Within r²SCAN, NbO(PO4) [Pna21] is found to have a minimum principal converse piezoelectric coefficient d with the field along the polar axis of -18.8 pC/N, a max. thickness-shear k² of 8.0 %, a largest thin-film transverse piezoelectric coefficient e31,f of 2.74 C/m² and a maximum energy harvesting figure of merit e31,f²/ε of 6.8 GPa.

Within r²SCAN, B3 Be1 Cs1 O6 [Pna21] is found to have a minimum principal converse piezoelectric coefficient d with the field along the polar axis of -9.9 pC/N, a max. thickness-shear k² of 2.5 %, a largest thin-film transverse piezoelectric coefficient e31,f of 0.36 C/m² and a maximum energy harvesting figure of merit e31,f²/ε of 3.1 GPa.

Within r²SCAN, ordered Cd0.5Zn0.5O [Pmn21] is found to have a minimum principal converse piezoelectric coefficient d with the field along the polar axis of -22.9 pC/N, a max. thickness-shear k² of 40.5 %, a largest thin-film transverse piezoelectric coefficient e31,f of 2.63 C/m² and a maximum energy harvesting figure of merit e31,f²/ε of 47.8 GPa.